Computed values

crystal  symmetry  case  theory  remark  result
indium phosphide  -  S_P–V_P pair  DFT-r2SCAN  the host may rearrange around S_P–v_P(0)  transition level ε(+2/0) measured from the VBM 0.54 eV
Mg2GaPN4  Pmn21, #31  Mg_Ga  DD-RSH-CAM  further charges may be stable  transition level ε(0/-1) measured from the VBM 1.16 eV; transition level ε(0/-1) measured down from the CBM 3.75 eV
sperrylite (platinum diarsenide)  -  C_As  r2SCAN with HSE06 band edges  -  transition level ε(0/-1) measured from the VBM 0.00 eV; transition level ε(0/-1) measured down from the CBM 0.60 eV
C20H14O2  P-1, #2  V_H, 2i position, fractional coordinates 0.46, 0.85, 0.29  r2SCAN+rVV10 with HSE06 band edges  -  transition level ε(+1/0) measured from the VBM 0.95 eV; transition level ε(+1/0) measured down from the CBM 2.62 eV; transition level ε(0/-1) measured from the VBM 3.13 eV; transition level ε(0/-1) measured down from the CBM 0.44 eV
barium arsenate  R-3m, #166  O_i  DFT-HSE06  further charges may be stable  transition level ε(+2/+1) measured from the VBM 0.83 eV; transition level ε(+2/+1) measured down from the CBM 5.45 eV; transition level ε(+1/0) measured from the VBM 1.41 eV; transition level ε(+1/0) measured down from the CBM 4.87 eV; transition level ε(0/-2) measured from the VBM 3.10 eV; transition level ε(0/-2) measured down from the CBM 3.18 eV
boron nitride  F-43m, #216  O_N–Si_B pair  PBE0  -  transition level ε(+2/0) measured from the VBM 4.32 eV
Tb2Ti2O5S2  I4/mmm  interstitial H  DFT-HSE06  4f levels left out  transition level ε(+1/0) measured from the VBM 1.89 eV; transition level ε(+1/0) measured down from the CBM 0.00 eV
Zn2MoO4(TeO3)  P21  Mo on Te's site  r2SCAN with HSE06 band edges  -  transition level ε(+2/+1) measured from the VBM 2.61 eV; transition level ε(+2/+1) measured down from the CBM 2.19 eV; transition level ε(+1/0) measured from the VBM 3.41 eV; transition level ε(+1/0) measured down from the CBM 1.39 eV; transition level ε(0/-1) measured from the VBM 4.21 eV; transition level ε(0/-1) measured down from the CBM 0.59 eV
Sr2YSbO6  P21/c, #14  Y_Sr  DD-RSH-CAM  -  transition level ε(+1/-1) measured from the VBM 5.92 eV; transition level ε(+1/-1) measured down from the CBM 1.41 eV
lithium metagermanate  Cmc21, #36  C_O, crystallographic site 4a located at 0, 0.37, 0.86  DFT-HSE06  further charges may be stable  transition level ε(-1/-2) measured from the VBM 4.92 eV; transition level ε(-1/-2) measured down from the CBM 0.75 eV
Mg3ZnO4  Pmmm  Li on Mg's site, site 1a at 0 0 0  r2SCAN with HSE06 band edges  further charges may be stable  transition level ε(0/-1) measured from the VBM 0.79 eV; transition level ε(0/-1) measured down from the CBM 4.09 eV
GaAlSb2  I-42d  Mg on Ga's site  DD-RSH-CAM  -  transition level ε(0/-1) measured from the VBM 0.02 eV; transition level ε(0/-1) measured down from the CBM 1.44 eV
Tm6UO12  R-3, #148  Zr_Tm  DFT-HSE06  further charges may be stable; 4f levels left out  transition level ε(+1/0) measured from the VBM 2.48 eV; transition level ε(+1/0) measured down from the CBM 1.24 eV
Al4C2SeS  I-4, #82  V_C, crystallographic site 2a located at 0, 0, 0  DD-RSH-CAM  further charges may be stable  transition level ε(+2/+1) measured from the VBM 1.38 eV; transition level ε(+2/+1) measured down from the CBM 1.23 eV; transition level ε(+1/0) measured from the VBM 1.66 eV; transition level ε(+1/0) measured down from the CBM 0.95 eV
δ-strontium metasilicate  -  C_O, 2i position, fractional coordinates 0.44, 0.69, 0.86  DFT-HSE06  -  transition level ε(+4/+3) measured from the VBM 0.49 eV; transition level ε(+4/+3) measured down from the CBM 5.70 eV; transition level ε(+3/+2) measured from the VBM 0.70 eV; transition level ε(+3/+2) measured down from the CBM 5.49 eV; transition level ε(+2/+1) measured from the VBM 1.26 eV; transition level ε(+2/+1) measured down from the CBM 4.93 eV
Rb2Li2SiO4  P-1, #2  Ce_Li  DD-RSH-CAM  -  transition level ε(0/-1) measured from the VBM 7.75 eV; transition level ε(0/-1) measured down from the CBM 0.49 eV
CdZnS2  Pmc21  interstitial Cd  r2SCAN with HSE06 band edges  further charges may be stable  transition level ε(+2/+1) measured from the VBM 1.90 eV; transition level ε(+2/+1) measured down from the CBM 0.71 eV; transition level ε(+1/0) measured from the VBM 2.06 eV; transition level ε(+1/0) measured down from the CBM 0.56 eV
Mg3Si6P8  P4332, #212  Se_P, crystallographic site 24e, x/a = 0.11, y/b = 0.14, z/c = 0.38  DFT-HSE06  -  transition level ε(+1/-1) measured from the VBM 2.08 eV; transition level ε(+1/-1) measured down from the CBM 0.61 eV
MgAgAs-type ScAuSn  -  B_Sn  DFT-HSE06  -  transition level ε(0/-1) measured from the VBM 0.03 eV; transition level ε(0/-1) measured down from the CBM 0.28 eV
phenacite-type germanium nitride  -  P_N, 6h site at (0.33, 0.3, 0.25)  DFT-HSE06  -  transition level ε(+1/0) measured from the VBM 0.95 eV; transition level ε(+1/0) measured down from the CBM 2.76 eV
Zn7P10  Fdd2, #43  N_P, Wyckoff site 16b, x = 0.04, y = 0.44, z = 0.86  r2SCAN with HSE06 band edges  -  transition level ε(0/-2) measured from the VBM 2.02 eV; transition level ε(0/-2) measured down from the CBM 0.09 eV
Rb2AgNbS4  Fddd, #70  H_i  r2SCAN+rVV10 with HSE06 band edges  -  transition level ε(+1/0) measured from the VBM 1.82 eV; transition level ε(+1/0) measured down from the CBM 1.31 eV; transition level ε(0/-1) measured from the VBM 2.08 eV; transition level ε(0/-1) measured down from the CBM 1.05 eV
Ag2MgSiS4  I-4, #82  Mg_Si  DFT-HSE06  -  transition level ε(+1/0) measured from the VBM 0.11 eV; transition level ε(+1/0) measured down from the CBM 2.82 eV; transition level ε(0/-1) measured from the VBM 0.61 eV; transition level ε(0/-1) measured down from the CBM 2.32 eV; transition level ε(-1/-2) measured from the VBM 1.06 eV; transition level ε(-1/-2) measured down from the CBM 1.87 eV
Sr3As4  Fdd2, #43  Si_As, Wyckoff site 16b, x = 0.09, y = 0.5, z = 0.0  DFT-HSE06  -  transition level ε(+1/0) measured from the VBM 0.31 eV; transition level ε(+1/0) measured down from the CBM 0.83 eV; transition level ε(0/-1) measured from the VBM 0.65 eV; transition level ε(0/-1) measured down from the CBM 0.49 eV